Computed values

formula  symmetry  case  method  remark  ⁶⁹Ga quadrupolar coupling constant CQ [MHz]  integrated spin magnetization in the atom's Voronoi volume [electrons]
GaN (gallium nitride)  -  sulfur–vacancy defect pair (S_N–V_Ga), charge +1, spin 3/2, about C3v symmetry, nucleus: Ga with 4 N at 1.93 to 1.94 Å, 1.94 Å from the atom with the most spin, mean of 3 alike  PBEsol on HSE06 geometries  the ground state is unsure  8.79  0.003
β-Ga2O3  C2/m  In on Ga's site next to S on O's site, charge +1, spin 1/2, on the O site with 3 Ga at a mean 1.91 Å and the Ga site with 6 O at a mean 2.00 Å, about C1 symmetry, nucleus: Ga with 6 O at 1.92 to 2.06 Å, 3.17 Å from the atom with the most spin  PBEsol on HSE06 geometries  this charge is never the stable one  9.40  -0.003